{"compound": "Σ9 (114)[1-10] symmetric tilt grain boundary in CsCl-type RuAl", "method": "DFT (r2SCAN)", "distance from the center of the largest interstitial hole to the nearest nucleus [angstrom]": 1.96}
{"compound": "the Σ17 (530)[001] symmetric tilt grain boundary in fcc Au", "method": "DFT (r2SCAN)", "distance from the center of the largest interstitial hole to the nearest nucleus [angstrom]": 2.25}
{"compound": "Σ9 (111)/(-1-15)[1-10] asymmetric tilt grain boundary in bcc Mo", "method": "DFT (r2SCAN)", "distance from the center of the largest interstitial hole to the nearest nucleus [angstrom]": 2.20}
{"compound": "the Σ11 (110)/(-7 -7 12)[1-10] asymmetric tilt grain boundary in bcc W", "method": "DFT (r2SCAN)", "distance from the center of the largest interstitial hole to the nearest nucleus [angstrom]": 2.20}
{"compound": "Σ39 (752)[-111] symmetric tilt grain boundary in CsCl-type NiAl", "method": "DFT (r2SCAN)", "distance from the center of the largest interstitial hole to the nearest nucleus [angstrom]": 2.00}
{"compound": "the asymmetric 35.4° grain boundary (1 -4 1)/(-11 -4 5) (Σ27) in fcc Al", "method": "DFT (r2SCAN)", "maximum interstitial hole radius, hole centre to nearest atom centre [angstrom]": 2.31}